Calculated properties

## Ni(dmap)2 adsorbed on Ni/Si-terminated NiSi(111), dmap: 1-dimethylamino-2-propoxide
rev-vdW-DF2 results
remark: this method missed its lab check on binding energies; some starts fell apart, so it may be short-lived
ΔG of adsorption at 200 °C and a pressure of 10 Pa, harmonic adsorbate model: -3.36 eV
ΔG of adsorption at 300 °C and a pressure of 10 Pa, harmonic adsorbate model: -3.08 eV
ΔG of adsorption at 400 °C and a pressure of 10 Pa, harmonic adsorbate model: -2.81 eV

## Si, Co in an interstitial position (Co$_{\mathrm{i}}$), charge 0, spin 1/2, about D3d symmetry, nucleus: Si with 4 Si at 2.33 to 2.36 Å, 4.49 Å from the atom with the most spin, mean of 6 alike
DD-PBE0 on HSE06 geometries results
remark: not HSE06's ground state
atomic spin population (Voronoi partitioning): -0.002 electrons

## CH on Se's site in free-standing monolayer PdSe2 (pentagonal)
r²SCAN+rVV10 results
remark: not checked against measurements
formation energy when neutral (from graphite, H2 gas and solid Se): 2.93 eV

## HfF$_{4}$(100) surface, ligand transfer F* + Ga(CH3)3 → CH3* + GaF(CH3)2, which hands CH3 to a top Hf atom (originally bonded to 6 F), 1.52 nm² cell
rev-vdW-DF2//r²SCAN+rVV10 results
remark: not checked against measurements
energy of the most stable bound state found, relative to the separated reactants: -0.93 eV
ΔE (most strongly bound state found → separated products): 1.87 eV

## amorphous In-Ga-Zn-O (In:Ga:Zn = 1:2:1), O atom (bonded to 1 In, 1 Ga and 1 Zn; 2.76 Å from the defect) at interstitial H (charge -1; as H on metal; nearest metals Zn at 1.6 Å, Ga at 1.9 Å, Ga at 3.0 Å, Ga at 3.1 Å and Ga at 3.2 Å)
r2SCAN meta-GGA results
remark: such values missed their lab check; a learned potential made the glass; usually not the lowest form at this charge
¹⁷O quadrupolar coupling constant C_Q: 5.48 MHz
η$_{Q}$: 0.24

## shorted Hf$_{0.5}$Zr$_{0.5}$O$_{2}$-based FeCAP (Pca21 phase, (111) orientation) with Pt(111) electrodes, 6 cation planes thick, ordered alloy, fcc Pt strained to fit the film, abrupt single-domain model, polarization counted from cubic fluorite, with 1/2 O added and 1/2 H added for each outermost cation at its top interface
LDA on r²SCAN+rVV10 geometries results
remark: not checked against measurements; an electrode reconstructed; such voltages were far off in lab checks, mostly with the wrong sign
built-in bias from the top-minus-bottom electron barrier difference at zero electric displacement: 0.40 V

## an interstitial N2 molecule in amorphous In-Ga oxide (In:Ga = 1:1), mean over sites beside voids
HSE06 (relaxed in HSE06) + transition-state theory with r²SCAN prefactors results
remark: a learned potential made the glass; not checked against measurements; a lower hop is often missed; one hop doesn't show how mobile it is
log10 of the lowest-energy-barrier N$_{2}$ hop rate per second at 100 °C (charge 0): -15.6
log10 of the lowest-energy-barrier N$_{2}$ hop rate per second at 250 °C (charge 0): -7.5
log10 of the lowest-energy-barrier N$_{2}$ hop rate per second at 400 °C (charge 0): -3.1

## a-InZnO (In:Zn = 1:3), O atom (bonded to 1 In and 3 Zn; 3.62 Å from the defect) at an O vacancy holding one H (charge -1; as H on metal; the missing O was bonded to 3 In and 1 Zn; nearest metals Zn at 1.8 Å, In at 1.9 Å, Zn at 2.0 Å, In at 2.8 Å and In at 3.7 Å)
HSE06 on r²SCAN geometries results
remark: such values missed their lab check; a learned potential made the glass; it may ionize in a larger cell; metals trap two of the electrons, and in HSE06 such forms are almost never as stable as charge +1; includes a lasting rearrangement of the glass
¹⁷O quadrupolar coupling constant C_Q: 1.90 MHz

## monoclinic ZrO$_{2}$ (space group P2$_{1}$/c), substitutional Cr on the Zr site (Cr$_{\mathrm{Zr}}$), charge 0, spin 1, about C1 symmetry, nucleus: O with 3 Zr at 2.06 to 2.15 Å, 2.8 Å from the atom with the most spin
DD-PBE0 on HSE06 geometries results
¹⁷O isotropic hyperfine coupling constant: -2.46 MHz
anisotropic ¹⁷O hyperfine coupling constant b (A∥ = a + 2b): -1.09 MHz
eQV_zz/h at the ¹⁷O nucleus: 1.99 MHz
atomic spin population (Voronoi partitioning): 0.009 electrons

## clean Al(111) surface, O atom (bonded to C; one of 2 alike) of intact adsorbed CoCp(CO)2, coverage 0.91 per nm²
r²SCAN ΔSCF on r²SCAN+rVV10 geometries results
remark: its lab check passed, but had no case like this; partly dissociated, with a bond stretched by over 18%
binding energy of the O 1s photoemission line (zero at the Fermi level, calibrated using one measured line): 532.51 eV

## intermetallic Mo$_{3}$Al (space group Pm-3n), vacancy-assisted vanadium migration, on Mo's site, paired with a vacancy of Mo, rich limits set by the pure elements or spontaneous vacancies, ignoring other compounds
RPBE on r²SCAN geometries results
remark: the same calculation in r2SCAN missed its lab check; an upper bound; diffusion in real samples may be far faster
E$_{a}$ for diffusion, equilibrium c$_{v}$, Mo-rich: 6.13 eV
E$_{a}$ for diffusion, equilibrium c$_{v}$, Al-rich: 5.82 eV

## a-GaZnO (Ga:Zn = 1:2), O atom (neighbours Zn at 1.93 Å (which has 4 O), Zn at 1.97 Å (4 O), Zn at 2.14 Å (5 O), Zn at 2.24 Å (4 O); 2.74 Å from the defect) at interstitial H (charge -1; as H on metal; nearest metals Zn at 1.6 Å, Zn at 1.7 Å, Zn at 2.3 Å, Zn at 2.5 Å and Ga at 2.9 Å)
r2SCAN meta-GGA results
remark: not checked against measurements; a learned potential made the glass; usually not the lowest form at this charge; without the cell's charged background, about 0.2 eV higher per unit of positive charge; with the core hole its sign may differ
initial-state O 1s binding energy relative to the average for oxygen in the defect-free film: -0.56 eV
initial-state O 1s core-level binding energy shift relative to the same atom in the defect-free structure: -0.47 eV

## gaseous tBuSH, name: tert-butanethiol
G0W0@ωB97X-D3(BJ)//ωB97X-D3(BJ) results
remark: not checked against measurements
binding energy of occupied level 10, counted from the highest, with levels of like energy grouped: 22.2 eV
binding energy of occupied level 11, counted from the highest, with levels of like energy grouped: 22.6 eV
binding energy of occupied level 12, counted from the highest, with levels of like energy grouped: 26.1 eV

## adsorbed CH$_{2}$CHCH$_{2}$ on the (100) surface of iridium, 1.19 nm² cell
rev-vdW-DF2 results
Φ(θ = 3.4 nm⁻²): 4.36 eV
average Bader charge per adsorbate at a coverage of 3.4 nm⁻²: -0.24 e
Φ(θ = 4.2 nm⁻²): 4.17 eV
average Bader charge per adsorbate at a coverage of 4.2 nm⁻²: -0.23 e
Φ(θ = 5.0 nm⁻²): 4.22 eV
average Bader charge per adsorbate at a coverage of 5.0 nm⁻²: -0.24 e

## the reaction SiH3N(CH3)2* → N(CH3)2* + SiH3* on Si-terminated NbSi2(10-12) precovered with 3.9 N(CH3)2 per nm², 1.53 nm² cell
harmonic transition-state theory on r²SCAN+rVV10//rev-vdW-DF2 results
remark: the same calculation in rev-vdW-DF2 missed its lab check on clean surfaces' barriers; the layer rearranges into a higher form than its reference, and a lower one may exist; the barrier may be far too high, as the top wasn't joined to the reactant; a lower path, on which other bonds change too, may exist; no saddle, as the path falls straight to the products; may be too fast, as any rise to the separated fragments isn't counted
log10 of the probability of reaction per impinging gas molecule at 300 °C, provided the layer does not block it: -11.0

## manganese substituted on an Mo site at the coincidence interface of tetragonal MoSi$_{2}$(110) with Si-terminated 3C-polytype SiC(111), one solute atom per 0.71 nm², matched at 4:9 surface cells, rotated by 0.1°, SiC strained by -2% and -2.3%
r2SCAN meta-GGA results
remark: not checked against measurements; an idealized interface, with no sites tried inside the SiC
ΔE$_{FS}$ of a substitutional solute, bulk MoSi$_{2}$ site to MoSi$_{2}$ fracture surface (negative if bound): -1.36 eV

## amorphous InGaZnO$_{4}$ generated with a cooling rate of 270 K/ps, O atom (bonded to 1 In, 1 Ga and 1 Zn; 3.92 Å from the defect) at an O vacancy with one H 4.0 Å away (charge -1; as H on metal; the missing O was bonded to 2 In and 1 Ga; the metals nearest to the vacant site are Zn at 1.7 Å, In at 2.0 Å, In at 2.5 Å, Zn at 3.0 Å and Ga at 3.5 Å)
LAK on r²SCAN geometries results
remark: such values missed their lab check; a learned potential made the glass; it may ionize in a larger cell; metals trap two of the electrons, and in HSE06 such forms are almost never as stable as charge +1
¹⁷O quadrupolar coupling constant C_Q: 3.92 MHz

## cubic Y$_{2}$O$_{3}$, Zr–Ca defect pair (Zr$_{\mathrm{Y}}$–Ca$_{\mathrm{Y}}$), charge -1, spin 1/2, on the Y site with 6 O at a mean 2.28 Å and the Y site with 6 O at a mean 2.28 Å, about C1 symmetry, nucleus: O with 1 Zr at 2.15 Å and 3 Y at 2.25 to 2.32 Å, 2.15 Å from the atom with the most spin
HSE06 hybrid DFT results
spin-up minus spin-down p occupation in the atom's PAW sphere: 0.014 electrons

## a-Si:H (10% H, H$_{12}$Si$_{108}$ cell), reaction Si-Si + HBr → Si-Br + H-Si of one molecule with one Si-Si bond, at one 2.29 Å bond picked as typical, with the attacked Si bonded to 1 H and 3 Si, and the leaving Si to 4 Si at angles of 103°, 113° and 123° to the bond
rev-vdW-DF2 on r²SCAN+rVV10 geometries results
remark: not checked against measurements; a learned potential made the glass; some cells of the glass have a lower form
E(pre-reaction complex) − E(empty glass) − E(free molecule): 1.03 eV

## amorphous In-Ga-Zn oxide (In:Ga:Zn = 1:3:6), O atom (bonded to 1 Ga and 2 Zn; to 1 In, 1 Ga and 2 Zn without the defect; 3.04 Å from the defect) at an O vacancy holding one H (charge -1; as H on metal; the missing O was bonded to 1 In, 1 Ga and 2 Zn; nearest metals Zn at 1.9 Å, Zn at 2.0 Å, Ga at 2.0 Å, In at 2.2 Å and Zn at 2.8 Å)
r2SCAN meta-GGA results
remark: such values missed their lab check; a learned potential made the glass; it may ionize in a larger cell; metals trap two of the electrons, and in HSE06 such forms are almost never as stable as charge +1
¹⁷O quadrupolar coupling constant C_Q: 5.06 MHz
η$_{Q}$: 0.50

## hydrogen-terminated Si$_{0.5}$Ge$_{0.5}$(100) (2×1 reconstruction, one hydrogen atom at each end of every dimer), band of the N-C stretch of CH2 bonded to C and N (mixed with the C-C stretch of CH3 bonded to C; the lower in wavenumber of 2 such; one mode per cell) at the reacting site after the step Si-H* + Hf(NEtMe)4 → Si-Hf(NEtMe)3* + HNEtMe, 1.2 nm² cell
DFT (PBEsol) results
remark: not checked against measurements; one random arrangement of the alloy; the product may have lower forms; rough, from few k-points
I$_{IR}$ per cell (in-plane, x + y): 54 km/mol

## NH$_{2}$/TiO$_{2}$-terminated tetragonal SrTiO$_{3}$(001) (clean), coverage 0.83 per nm², intact
r²SCAN+rVV10 results
remark: not checked against measurements; the real surface's reconstruction is left out
adsorption energy, negative when adsorption is favourable: -1.20 eV

## amorphous SiO2 between TiN(001) electrodes with 1.7 more O per nm², added F atom (bonded to 1 Si at 1.65 Å and 1 Ti at 2.21 Å with an angle of 128°; 2.0 Å into the amorphous SiO2 from the electrode's outer plane) at F on O's site (2.0 Å into the amorphous SiO2 from the electrode's outer plane) in a stack
LAK ΔSCF on r²SCAN geometries results
remark: atoms' shifts narrowly missed their lab check; one small model of the interface; the oxide's binding energies are probably too high
F 1s CEBE (zero at E$_{F}$, scale calibrated to one measured line): 687.42 eV

## trimethylsilylated amorphous SiO$_{2}$ (2.1 OSi(CH3)3 nm⁻², 2.1 OH nm⁻²), etch step (*O)3Si(OH) + HF(g) + HF(g) → (*O)2SiF(OH) + *OH + HF(g) (HF breaking the Si-O back bond, with a second HF as the proton's relay), at the Si that starts bonded to O at 1.60, O at 1.61, O at 1.62 and O at 1.65 Å, whose 1.60 Å bond breaks, 1.45 nm² cell
HSE06-D3(BJ)//r²SCAN+rVV10 with a CCSD(T) cluster correction results
remark: r2SCAN+rVV10 missed its lab check on barriers; a higher saddle may lie on the way; one patch of a glass that a learned potential made; one site of one small amorphous model
activation barrier relative to the adsorbed reactants: 1.67 eV
barrier height relative to the separated reactants: 0.73 eV
E(TS) − E(adsorbed products): 0.51 eV

## HfZrO$_{4}$ (hafnium zirconium oxide) (space group P2$_{1}$), substitutional Cd on the Hf site (Cd$_{\mathrm{Hf}}$), an ordered alloy
r2SCAN meta-GGA results
remark: this charge state isn't settled
nearest-neighbour distance d$_{NN}$ of Cd (neighbour: O), charge +1: 2.11 Å
Cd displacement from the ideal lattice site, charge state +1: 0.07 Å

## the reaction Ni(dmap)2(g) + 5/3 Al(CH3)3(g) → NiAl(s) + 2/3 AlH2(dmap)(g) + 4/3 CH3N(CH3)CH2C(CH3)O(g) + 5 CH3(g), dmap: 1-dimethylamino-2-propoxide
ωB97M(2) with measured sublimation enthalpies and rev-vdW-DF2's formation energy of the solid results
remark: the same calculation in ωB97M-V missed its lab check
heat of reaction at 298 K (ΔH): 7.95 eV

## 4H-SiC, Sc–Cl defect pair (Sc$_{\mathrm{Si}}$–Cl$_{\mathrm{C}}$), 4H polytype, charge +2, on the C site with 4 Si at 1.89 Å and the Si site with 4 C at 1.88 to 1.89 Å, atom: Cl with 3 Si at 2.28 Å and 1 Sc at 2.49 Å, part of the defect
HSE06 ΔSCF on r²SCAN geometries results
remark: such values missed their lab check, which had only other elements
Cl 2p XPS chemical shift vs. Cl on the C site (q = +3): -0.39 eV

## interstitial N in the coincidence interface between Ta-terminated WC-type TaN(0001) and Si-terminated CoSi$_{2}$(111), one solute atom per 0.86 nm², matched at 7:12 surface cells, rotated by 10.9°, TaN strained by -2.2% and -2.2%
DFT (PBEsol) results
remark: not checked against measurements; an idealized interface, with no sites tried inside the TaN
segregation energy from its most stable form, which pushes one Co off its site into an interstice, in bulk CoSi2 (negative if bound) (most stable site): -2.18 eV

## hydroxyl-terminated hexagonal La$_{2}$O$_{3}$(0001) with a surface OH density of 10.0 nm⁻², reaction O-TaCl4* + H2O → O-TaCl3(OH)* + HCl (co-reactant's ligand exchange; following O-H* + TaCl5 → O-TaCl4* + HCl; the grafted Ta is bonded to two O of the surface; one surface proton has also moved), 1.20 nm² cell
r²SCAN+rVV10 results
remark: this method missed its lab check on barriers; a lower path may exist; the saddle may be that of another motion
energetic span δE, max(E$_{j}$ − E$_{i}$) with state j after state i, desorption included: 1.16 eV

## a-InGaO (In:Ga = 3:1), O atom (bonded to 2 In and 1 Ga; 2.44 Å from the defect) (the higher in shift of 2 such) at interstitial H (charge -1; as H on metal; nearest metals In at 2.0 Å, In at 2.1 Å, In at 2.1 Å, In at 2.4 Å and In at 4.0 Å)
r2SCAN meta-GGA results
remark: not checked against measurements; a learned potential made the glass; usually not the lowest form at this charge; without the cell's charged background, about 0.2 eV higher per unit of positive charge; with the core hole its sign may differ
initial-state O 1s binding energy relative to the average for oxygen in the defect-free film: -0.11 eV
initial-state O 1s core-level binding energy shift relative to the same atom in the defect-free structure: -0.30 eV

## m-HfO$_{2}$, vacancy–Sc defect pair (V$_{\mathrm{O}}$–Sc$_{\mathrm{Hf}}$), charge 0, spin 1/2, on the O site with 3 Hf at a mean 2.08 Å, about C1 symmetry, nucleus: O with 2 Hf at 2.02 to 2.04 Å and 1 Sc at 2.12 Å, 3.65 Å from the atom with the most spin
r²SCAN on HSE06 geometries results
eQV_zz/h at the ¹⁷O nucleus: 0.86 MHz
atomic spin population (Voronoi partitioning): 0.035 electrons

## bixbyite In$_{2}$O$_{3}$ (space group Ia-3), vacancy–N defect pair (V$_{\mathrm{In}}$–N$_{\mathrm{O}}$), charge +1, spin 1/2, on the In site with 6 O at a mean 2.19 Å, about C1 symmetry
r²SCAN on HSE06 geometries results
remark: this charge is never the stable one
integrated spin density summed over all In sites: 0.03 electrons
integrated spin density summed over all N sites: 0.70 electrons
integrated spin density summed over all O sites: 0.27 electrons